YRh<sub>3</sub>B<sub>2</sub> (space group P6/mmm, No. 191) by r2SCAN → interband ε2 (0.5 eV) 43, interband ε2 (0.75 eV) 38, interband ε2 (1 eV) 27, interband ε2 (1.25 eV) 28, interband ε2 (1.5 eV) 25, interband ε2 (2 eV) 15
SnGeTe<sub>3</sub> (space group P-31m, No. 162) by r2SCAN+rVV10 → interband ε2 (0.5 eV) 7.0, interband ε2 (0.75 eV) 5.4, interband ε2 (1 eV) 5.3, interband ε2 (1.25 eV) 7.6, interband ε2 (1.5 eV) 11, interband ε2 (2 eV) 12
CaYSb (space group I4/mmm) by r2SCAN+rVV10 → interband ε2 (3 eV) 13, interband ε2 (5 eV) 9.1
LiFe<sub>6</sub>Ge<sub>5</sub> (space group R-3m, No. 166) by r2SCAN → interband ε2 (3 eV) 14, interband ε2 (5 eV) 12
Sc<sub>3</sub>AgGa<sub>2</sub> (space group P4/mmm, No. 123) by r2SCAN → interband ε2 (0.5 eV) 31, interband ε2 (0.75 eV) 32, interband ε2 (1 eV) 35, interband ε2 (1.25 eV) 34, interband ε2 (1.5 eV) 28, interband ε2 (2 eV) 23
Y<sub>4</sub>AuGaO (space group Cmcm, No. 63) by r2SCAN → interband ε2 (3 eV) 9.9, interband ε2 (5 eV) 4.3
Mg<sub>3</sub>NiSi<sub>3</sub> (space group C2/m, No. 12) by r2SCAN → interband ε2 (0.5 eV) 38, interband ε2 (0.75 eV) 21, interband ε2 (1 eV) 19, interband ε2 (1.25 eV) 16, interband ε2 (1.5 eV) 14, interband ε2 (2 eV) 15
CsCl-type CaCd by r2SCAN → interband ε2 (3 eV) 5.5, interband ε2 (5 eV) 2.5
Ca2ScZrBi4 (space group P2/m) by r2SCAN+rVV10 → interband ε2 (3 eV) 10, interband ε2 (5 eV) 8.4
LiMgAuSn (space group F-43m, No. 216) by r2SCAN → interband ε2 (0.5 eV) 10, interband ε2 (0.75 eV) 15, interband ε2 (1 eV) 27, interband ε2 (1.25 eV) 22, interband ε2 (1.5 eV) 23, interband ε2 (2 eV) 25
La<sub>2</sub>Pd<sub>4</sub>GeP<sub>3</sub> (space group P4mm, No. 99) by r2SCAN → interband ε2 (3 eV) 10, interband ε2 (5 eV) 8.7
Ba<sub>5</sub>Rh<sub>2</sub>Au (space group I4/mcm, No. 140) by r2SCAN → interband ε2 (3 eV) 8.8, interband ε2 (5 eV) 4.0